Calculated properties

Ti3Co3RhAl (C2221) / DFT-r2SCAN / density of states N(E) averaged over approximately EF ± 0.4 eV 0.464 states/eV per atom / spin polarization around the Fermi energy 74.47 % / maximum site-projected spin moment 1.362 μ_B
PuB2C (#166) / DFT-r2SCAN / density of states N(E) averaged over approximately EF ± 0.4 eV 0.609 states/eV per atom / spin polarization around the Fermi energy 65.33 % / maximum site-projected spin moment 4.345 μ_B
CdS (#36) / DFT-PBEsol / ρ_calc 4.823 g/cc / average nearest-neighbor distance ⟨dNN⟩ 2.526 Å / lattice constant a 4.133 Å / b-axis lattice constant 7.158 Å / c lattice constant 6.725 Å / average Cd-site bond length (4 nearest neighbors) 2.528 Å [lab value: CdS (wurtzite, P63mc): density 4.83 g/cm³]
Nb5MoCo4 (P4/mmm) / MACE-MPA-0 (machine-learned potential) / single-crystal elastic constant C44 35.73 GPa / Poisson's ratio (Voigt–Reuss–Hill average) 0.409 / polycrystalline longitudinal sound velocity 5.341 km/s / polycrystalline shear wave velocity 2.092 km/s / Debye temperature from elastic constants 286.8 K